Formula	Space group	System	Method	Result
Ga3AlP2As2	R3m	(11-20)-plane biaxial strain: +3%, cell clamped out of plane	PBEsol	min. optical phonon freq. at Γ (imag. as negative) 55.38 cm⁻¹
SrInClBr2	P21/m	(001) biaxial strain, ε = -1.2%	r2SCAN	cell volume per atom 34.1 Å^3/atom
MgCO3 (magnesium carbonate)	P321	-1% strain applied along the [0001] axis	evGW0@r2SCAN	calculated direct band gap 9.064 eV
YHfB4	Immm	-	PBEsol	min. optical phonon freq. at Γ (imag. as negative) 178.2 cm⁻¹; electron-phonon coupling constant λ 0.250; electron mean free path at room temperature 17.01 nm
HfPt2Ni	P4/mmm	-	PBEsol	min. optical phonon freq. at Γ (imag. as negative) 105.6 cm⁻¹; phonon-induced electrical resistivity parallel to the basal plane at room temperature 10.54 μΩ-cm; phonon contribution to the c-axis resistivity at room temperature 8.993 μΩ-cm; electron-phonon coupling constant λ 0.047; electron mean free path at room temperature 84.72 nm
TiNbV4	F-43m	lattice fixed to that of TiNbCr4	r2SCAN	density of states within about 0.2 eV of the Fermi energy 1.598 states/eV per atom
Ga3Al2N3P2	R3m	lattice fixed to that of Ga3Al2N3As2	PBEsol	density of states within about 0.2 eV of the Fermi energy 0.089 states/eV per atom
GeSbSe3	R-3	on the lattice of SiSbSe3	r2SCAN+D3(BJ)	calculated band gap 0.41 eV